First-principles data

trigonal Ba$_3$SSe$_2$ (P$\bar{3}$m1, trigonal), (11$\bar{2}$0) in-plane biaxial strain of -1%
functional: DFT-HSE06
relative change in the (11$\bar{2}$0) interplanar spacing: 0.746 %

trigonal FeCoSi (P3m1, trigonal), (11$\bar{2}$0) in-plane biaxial strain of +1%
functional: DFT-PBEsol
relative change in the (11$\bar{2}$0) interplanar spacing: -0.764 %